First-principles data

Calculations on Al2Ge2O7 (#15) with r2SCAN yield a formation energy of -2.48 eV atom⁻¹.
With PBE0, we obtain for the In_Hf–Li_i complex in monoclinic HfO2 a donor level (+1/0) above Ev of 0.68 eV.
Calculations on Pb_i in TiPbO3 (#15) with r²SCAN with HSE06 band edges (remark: further charges may be stable) yield an E_ZPL (hole capture, initial charge +1) of 2.30 eV, an E_rel (h⁺ capture at q = +1) of 0.57 eV, a peak photon energy emitted if hole capture by the +1 charge state is radiative of 1.73 eV and an emission FWHM at 300 K for hole capture in charge state +1 of 0.45 eV.
With r²SCAN with HSE06 band edges, we obtain for V_Na in Ta4Na2O11 (#167) (under the most favorable growth conditions for the defect) (remark: further charges may be stable) a defect formation energy at the valence band maximum (q = +1) of 1.49 eV and a defect formation energy at the valence band maximum (q = -1) of 2.82 eV.
Calculations on Mn_Al in ordered AlSb0.5As0.5 (#115) with r²SCAN+rVV10 with HSE06 band edges yield an acceptor level (0/−1) above Ev of 0.61 eV and an acceptor level (0/−1) below Ec of 0.72 eV.
Calculations on V_Sr in cubic double perovskite NbAlSr2O6 (under the most favorable growth conditions for the defect) with r²SCAN with HSE06 band edges (remark: further charges may be stable) yield a defect formation energy at mid-gap of 0.34 eV.
Calculations on the Be_Ga–V_In complex in CuAu-I ordered In0.5Ga0.5As (modeled as an ordered alloy) with HSE06 (remark: Be_Ga–v_In(-3) can rearrange into a lower defect; Be_Ga–v_In can rearrange into a lower defect; at or just beyond a band edge in HSE06) yield a triple acceptor level (−2/−3) above Ev of 0.63 eV and a triple acceptor level (−2/−3) below Ec of 0.00 eV.
With r2SCAN, we obtain for the (001) surface plane of ZnAu2AgMg2Sc2 (#115) (terminated by half a plane of AgAu over ScMg) an azimuthally averaged tensile surface stress of 1.2 N/m.
With HSE06, we obtain for the (100) surface plane of δ′-SrSiO3 (terminated by O over O and Si, from the bulk band edges) an ionisation energy of 8.07 eV.
Calculations on N_Se in CdCu2GeTe2Se2 (#42) (under the most favorable growth conditions for the defect) with r²SCAN+rVV10 with HSE06 band edges yield a defect formation energy at the valence band maximum (q = 0) of 2.90 eV and a defect formation energy at the valence band maximum (q = -1) of 2.93 eV.
With r2SCAN, we obtain for the (10-1) surface plane of Al2Fe3B2 (#10) (terminated by Al over Fe) a γ_surf of 2.04 J/m2.
Calculations on the (10-11) surface plane of CuNi3Sr2Si2 (#156) (terminated by half a plane of Ni over Si and, on the other side, terminated by half a plane of Ni over Cu) with r2SCAN yield a mean surface excess energy per unit area of 1.39 J/m2 and a mean surface stress (fxx + fyy)/2 (tension positive) of 0.7 N/m.
Calculations on the (010) surface plane of clinopyroxene MgCaSi2O6 (terminated by half a plane of O over Ca) with r2SCAN yield an O surface-atom displacement along the outward normal, referenced to the slab center of -0.01 angstrom.
Calculations on C on O's site next to a vacancy of O in bixbyite In2O3 (Ia-3) with HSE06 (remark: the host may rearrange around C_O–v_O(+4)) yield a metastable transition level (+5/+4) above Ev of 1.36 eV, a metastable transition level (+5/+4) below Ec of 1.24 eV, a metastable transition level (+4/+3) above Ev of 2.49 eV and a metastable transition level (+4/+3) below Ec of 0.11 eV.
With r²SCAN with HSE06 band edges, we obtain for N_O in BiSb3O9 (#11) (4f position, fractional coordinates 0.27, 0.54, 0.47) an acceptor level (0/−1) above Ev of 1.11 eV and an acceptor level (0/−1) below Ec of 2.57 eV.
With r²SCAN+rVV10, we obtain for the (100) surface of C4H10N2O10Zn (C2/c) (ending in O over 2 H, from the bulk band edges) an ionisation energy of 7.34 eV.